Calculated properties

Formula  Case  Method  Remark  ΔE_ads, reactive, from the gas phase (exothermic < 0) [eV]
H2S adsorbed on bare Si0.5Ge0.5(100), with buckled dimers (p(2×2))  coverage 0.82 per nm², reacted: split into SH (on Si) and H (on Ge), 1 S-H bond opened  r2SCAN+rVV10  this method missed its lab check; one random arrangement of the alloy; other products may be lower  -2.18
HBr on Ta-ended bare θ-TaN(0001)  coverage 1.12 per nm², reacted: split into Br (on Ta) and H (on Ta), 1 Br-H bond opened  vdW-DF2  the same calculation in r2SCAN+rVV10 missed its lab check; the surface is metastable, as it has a lower form; other products may be lower  -3.69
SiH2I2/hydroxylated m-ZrO2(-111), bridging OH density 4.5 nm⁻²  coverage 0.75 per nm², reacted: split into SiH2 (on O and Zr), I (on Zr) and I (unbound), 2 I-Si bonds opened  r2SCAN+rVV10  not checked against measurements; other products may be lower  -2.64
adsorbed SiCl4 on CH3-terminated amorphous SiO2, with 4.1 CH3 per nm² bonded to surface Si  coverage 0.69 per nm², reacted: split into SiCl3 (on O) and Cl (on Si), 1 Si-Cl bond opened  rev-vdW-DF2//r2SCAN+rVV10  not checked against measurements; one small patch, and a learned potential made the glass; other products may be lower  -1.51
SiH2Cl2 on clean α-MoO3(010)  coverage 0.77 per nm², reacted: split into SiHCl2 (on O) and H (on O), 1 Si-H bond opened  RPBE-D3//r2SCAN+rVV10  not checked against measurements; electrons probably enter the slab's conduction band, so it's sensitive to the cell and method; other products may be lower  -1.54
HCOOH on the hydroxylated (-111) facet of monoclinic-phase HfO2 bearing both terminal (2.3 nm⁻²) and bridging (2.3 nm⁻²) OH  coverage 0.76 per nm², reacted: split into CHO2 (on Hf) and H (on O), 1 O-H bond opened  ωB97M-V//r2SCAN+rVV10  not checked against measurements; other products may be lower  -2.53
N2O adsorbed on Si(110), with one H on each top Si atom  coverage 0.80 per nm², reacted: split into N2 (unbound) and O (on Si), 1 N-O bond opened  r2SCAN+rVV10  not checked against measurements; other products may be lower  -3.97
CH3 adsorbed on TiN(111) with a full monolayer of NH at the next N lattice sites  coverage 1.08 per nm², reacted: CH4 (with H from the surface, unbound)  vdW-DF2  not checked against measurements; an idealized termination; other products may be lower  -2.08
HCl/β-Si3N4(10-10) (clean surface)  coverage 0.76 per nm², reacted: split into Cl (on Si) and H (on N), 1 Cl-H bond opened  ωB97M-V//r2SCAN+rVV10  not checked against measurements; other products may be lower  -4.30
HCl on clean α-Al2O3(1-102)  coverage 0.82 per nm², reacted: split into Cl (on Al) and H (on O), 1 Cl-H bond opened  HSE06-D3//r2SCAN+rVV10  not checked against measurements; other products may be lower  -2.05
adsorbed InCl3 on bare Ir(111)  coverage 0.98 per nm², reacted: split into InCl2 (on Ir) and Cl (on Ir), 1 In-Cl bond opened  rev-vdW-DF2  the same calculation in r2SCAN+rVV10 missed its lab check; counts from the monomer, though the vapour can be largely dimers; other products may be lower  -2.68
GaMe3 adsorbed on Ge(100)-(2×1), with one Cl on each dimer atom  coverage 0.78 per nm², reacted: split into GaC2H6Cl (with Cl from the surface, unbound) and CH3 (on Ge), 1 Ga-C bond opened  RPBE-D3//r2SCAN+rVV10  not checked against measurements; other products may be lower  -1.09
SiH4 on W(110) bearing a (2×1) half layer of O at threefold sites  coverage 0.88 per nm², reacted: split into SiH3 (on W) and H (on W), 1 Si-H bond opened  rev-vdW-DF2  not checked against measurements; other products may be lower  -1.32
WF6 adsorbed on the hydroxylated (010) surface of β-Ga2O3 bearing 5.8 terminal OH/nm² and 5.8 bridging OH/nm²  coverage 0.73 per nm², reacted: WOF6 (with O from the surface, on Ga)  rev-vdW-DF2//r2SCAN+rVV10  not checked against measurements; other products may be lower  -1.32
MeSO3H adsorbed on hydroxylated anatase TiO2(001), with 4.7 terminal OH per nm²  coverage 0.78 per nm², reacted: split into CH3SO3 (on Ti) and H (on O), 1 O-H bond opened  r2SCAN+rVV10  not checked against measurements; the real surface's reconstruction is left out; other products may be lower  -1.62
adsorbed PH3 on bare Mo(110)  coverage 0.89 per nm², reacted: split into P (on Mo) and 3 × H (on Mo), 3 P-H bonds opened  r2SCAN+rVV10  this method missed its lab check; other products may be lower  -4.94
MoO2Cl2 on the bare surface of amorphous InGaZnO4  coverage 0.86 per nm², reacted: split into MoO2Cl (on Ga and O) and Cl (on Zn), 1 Mo-Cl bond opened  ωB97M-V//r2SCAN+rVV10  not checked against measurements; one small patch, and a learned potential made the glass; other products may be lower  -3.34